{"formula": "stannite-type CdCu₂SiTe₄", "case": "vacancy on the Cu sublattice (VCu), in the growth that favours it most", "xc": "r2SCAN+rVV10 with HSE06 band edges", "defect formation energy at mid-gap [eV]": -0.13}
{"formula": "GeSb", "sg": "R3̄m", "xc": "HSE", "calculated band gap of the monolayer [eV]": 1.10}